Simulation summary

According to r²SCAN+rVV10, C<sub>7</sub>H<sub>8</sub>ClNO<sub>3</sub>S (Cc) has a formation energy of -0.39 eV per atom.